Simulation summary

## Zn₂SnO₄ (P₄₁₂₂) with Ce at 1.5×10²¹ cm⁻³ on 12.5% of Sn sites, non-SOC calculation, ordered array of neutral impurities, host at its undoped r2SCAN lattice constants
r2SCAN results
remark: not checked against measurements
number of free carriers per dopant in the host's bands: 0.00